Computed values

At the HSE level, Cs2Cu2CrTe4 [#12] shows a calculated band gap of 0.00 eV.
At the LDA level, C22H12S4 [P-1] (at 4 GPa) shows an electron effective mass of 2.75 m_e.
According to HSE, WSn3S6Se2 [#6] has a calculated band gap of 0.00 eV.
At the r²SCAN level, Ga5As2Bi3 [I-4m2] shows a density of states within about 0.2 eV of the Fermi level of 0.042 states/eV per atom.
According to GGA-PBEsol, Tl2PbBr4 [C2/m] has a volume of 34.7 Å³/atom.
At the GGA-PBEsol level, TlInB2O6 [#148] shows a calculated smallest direct gap of 2.296 eV.
At the optB88-vdW level, CCl4 [#36] shows a hole mass (harmonic mean over directions) of 1.633 m_e.
According to SG4, LaYRe2CSi2 [#8] has a density of states within about 0.2 eV of the Fermi level of 0.544 states/eV per atom.